Computed values

At the r2SCAN meta-GGA level, ordered K₀.₇₅Na₀.₂₅H (Cmmm) shows a m*h,b of 2.4 m_e, a c-axis hole mass mh,c of 2.5 m_e and a hole effective mass along [100] of 6.2 m_e. According to r2SCAN meta-GGA, Zr₂Ca₂BaO₇ (Imm2) has a c-axis hole mass mh,c of 1.2 m_e and a hole effective mass along [100] of 1.3 m_e.